HSE06 on r2SCAN geometries predicts that 1.4×10²¹ cm⁻³ Te-doped GaAlAs₂ (P-4m2 host, As-site dopant fraction 6.25%) (ordered alloy, neutral dopants in a periodic supercell, undoped r2SCAN lattice parameters, without SOC) (remark: not checked against measurements) has a band velocity relative to the undoped band's (corrected for the array's band folding, at the Fermi surface) of 0.99, a spectral weight kept by the unfolded band (at the Fermi surface) of 98 %, a share of the band on Te (at the Fermi surface) of 4.1 % and a share of the band on the replaced atom before doping (at the Fermi surface) of 2.5 %. r2SCAN on r2SCAN+rVV10 geometries predicts that the adsorbed product of the step O-H* + O-MoCl4* → (O)2MoCl3* + HCl (earlier: MoCl5 binds at O-H and loses Cl as HCl) on a-SiO₂ (4.1 OH/nm²) (adsorbate coverage of 0.69 per nm²) (remark: one small patch, and a learned potential made the glass; the surface is metastable, as it has a lower form; the product may have lower forms) has a shift of the vacuum level by the adsorbate (relative to the adsorbate-free surface) of 0.12 eV. ωB97M-V/SMD//B3LYP-D4 predicts that Si–H bond cleavage in SiH₂(OH)-H by HF₂⁻ in aqueous solution (1 M etchant, 3 more waters treated explicitly, associative channel) (remark: this method missed its lab check) has a gas-phase electronic part of the Gibbs energy barrier at 25 °C of -46.7 kJ/mol, a continuum solvation part of the Gibbs energy barrier at 25 °C of 51.2 kJ/mol, a zero-point part of the Gibbs energy barrier at 25 °C of 4.3 kJ/mol, a thermal enthalpy part of the Gibbs energy barrier at 25 °C of -1.1 kJ/mol and an entropic (-TΔS) part of the Gibbs energy barrier at 25 °C of 47.0 kJ/mol. TASK gives interstitial H near the interface of HfSiO4 on Si(001) (0.2 Å into the amorphous HfSiO4 from interface 1, the upper (001) face of Si against HfSiO4, bonded to 1 Hf + 1 Si at charge +1, bonded to 1 Si at charge -1) (remark: one site in one model; includes a wider rearrangement of the stack; its rebonding leaves an atom further out short of a bond; not converged with the cell's size; the same calculation in HSE06 missed its lab check) an effective correlation energy U (charge 0) of -1.49 eV. RPBE gives Ag/Ag(110), single adatom (remark: the same calculation in r2SCAN+rVV10 missed its lab check on metal adatoms) an adsorption energy from the free atom (negative if bound) of -1.868 eV. LAK on r2SCAN geometries predicts that BP (space group F-43m) doped with 6.7×10²⁰ cm⁻³ C occupying 1.56% of the B sublattice (periodically repeated neutral dopants, lattice constants fixed at the undoped r2SCAN values, no SOC) (remark: not checked against measurements) has a dopant scattering potential for electrons (rms matrix element times cell volume, between states 0.69 Å⁻¹ apart and 0.04 eV from the band edge) of 71 eV Å³. HSE06 on r2SCAN geometries predicts that an In atom (bonded to 5 O at 2.06 to 2.32 Å) (the higher in coupling of 2 such) in amorphous multicomponent oxide with In, Ga and Zn cations in a mole ratio of 3:2:1 (melt-quench model no. 7, without defects) (remark: such values missed their lab check, which had only other elements; a learned potential made the glass) has a quadrupole coupling C_Q of ¹¹⁵In of 475 MHz. r2SCAN-D4//ωB97X-D3(BJ) predicts that the reactant-side complex (gas-phase ligand exchange, Al(C₂H₅)₃ + SiCl(CH₃)₃ → Al(C₂H₅)₂Cl + Si(CH₂CH₃)(CH₃)₃) (total electron spin 0) (remark: not checked against measurements) has an enthalpy at 298 K relative to the separated reactants of -38.5 kJ/mol. ωB97M-V/SMD//B3LYP-D4 with 12 explicit outer waters plus a DLPNO-CCSD(T) correction found without them gives aqueous-phase ligand substitution ([Ag(C₂H₃N₃)(H₂O)₂]⁺ + C₂H₃N₃ → [Ag(C₂H₃N₃)₂]⁺ + 2 H₂O) (ligand, in any protonation state: 1,2,4-triazole) (remark: the same calculation in ωB97M-V/SMD missed its lab check; the method's mean absolute error on like measurements is 2.3 log units) a log10 of the binding constant at 25 °C of 5.0. r2SCAN+rVV10 predicts that lone In atom on a substrate-free pristine 1H-WSe₂ single layer (remark: not checked against measurements) has a barrier to pass through the sheet from its deepest site of 5.46 eV. RPBE on r2SCAN geometries gives a recoiling O atom in InGaZnO4 (layered, Ga/Zn-ordered structure, axes b < a < c, bonded to 3 In and 1 Zn, 182-atom cell at 0 K, kicked about 3° off [001], 60° from pointing at a bonded neighbour, on a line that passes 1.7 Å from the Zn atom 4.1 Å ahead, one trajectory after a recoil of 14.3 eV) (remark: not checked against measurements; may be off, as a trajectory didn't conserve energy well) a potential energy over the perfect crystal's (at the trajectory's highest frame) of 10.86 eV. rev-vdW-DF2 predicts that the reaction Ir(C2H4)2(acac)* → Ir(CH3C(O)CC(CH3)O)(C2H4)2* + H* on Ir(111) precovered with 7.4 O per nm² (1.61 nm² cell, acac: acetylacetonate) (remark: this method missed its lab check on clean surfaces' barriers) has an activation barrier from the adsorbed reactant of 1.42 eV and an energy of the transition state relative to the gas-phase reactant of -0.22 eV.